First-principles data

LAK on r2SCAN geometries predicts that C2/m β-Ga2O3 with 1.67% Mo substitution on the Ga sublattice (6.3×10²⁰ dopants/cm³) (neutral dopant in a periodic supercell, site coordinated by 6 O, undoped r2SCAN lattice parameters, without SOC) (remark: not checked against measurements) has a calculated mean energy of the second-lowest majority-spin Mo d level in the gap (above the valence band edge) of 2.55 eV, a calculated bottom of the second-lowest majority-spin Mo d level in the gap (above the valence band edge) of 2.52 eV, a calculated top of the second-lowest majority-spin Mo d level in the gap (above the valence band edge) of 2.59 eV, a filling of the second-lowest majority-spin Mo d level in the gap of 100 % and a share on Mo of the second-lowest majority-spin Mo d level in the gap of 79 %.